DFT results

## AgCuIn$_2$Se$_2$S$_2$ (P$\bar{4}$), under biaxial strain of +1.6% in the (100) plane
PBE results
energy relative to the unstrained structure: 1.797 meV/atom
mean in-plane stress (negative in compression): 0.765 GPa

## wurtzite AlN (P63mc), +2% biaxial strain in the (0001) plane
MEAM (force field) results
energy relative to the unstrained structure: 8.339 meV/atom
mean in-plane stress (negative in compression): 5.870 GPa

## C (carbon), two-dimensional crystal, biaxially strained in plane by -1%
LDA results
energy relative to the unstrained structure: 7.191 meV/atom
average in-plane stress (tensile positive): -4.538 N/m

## NaInSe$_2$ (R$\bar{3}$m), +2.4% [1$\bar{1}$00] uniaxial strain, lateral dimensions fixed
revPBE+D3(BJ) results
energy relative to the unstrained structure: 3.885 meV/atom
tension-positive uniaxial stress: 2.119 GPa